Computed values

Crystal	Symmetry	Theory	Remark	E_form [eV atom⁻¹]
ThCr2Si2-type BaRh2As2	I4/mmm	rev-vdW-DF2	doubtful: it includes the strain energy of another functional's geometry	-0.8
Nb2WTiO8	Cmmm	WC	-	-2.6
Pt6Sc2B	Fm-3m, #225	vdW-DF3-opt1	-	-1.0
ordered Bi2S0.5Se2.5	C2/m, #12	r²SCAN	-	-0.3
Ti4Se6TeS	P1, #1	r2SCAN+D3(BJ)-ATM	doubtful: it includes the strain energy of another functional's geometry	-1.3
AlInAg2SSe3	P1, #1	SCAN	doubtful: it includes the strain energy of another functional's geometry	-0.6
NiCo2Fe3	P-3m1, #164	r²SCAN	-	-0.1
PdCo2Fe4Mn	I4/mmm, #139	r²SCAN	-	0.0